1. Si0.5Ge0.5(100)-(2×1), with one Cl on each dimer atom, etch step (*Ge)GeCl3 + Cl2(g) → *GeCl + GeCl4(g) (Cl2 breaking the last Ge-Ge back bond; once the site has reacted with 2 Cl2), at the Ge that starts bonded to Cl at 2.17, Cl at 2.17, Cl at 2.19 and Ge at 2.57 Å, whose 2.57 Å bond breaks, 1.22 nm² cell: r2SCAN+rVV10 (remark: includes the strain of a crowded layer; may include the relief of strain in an etched pit; one random arrangement of the alloy) d(Ge–Cl) of the new bond in the product 2.28 Å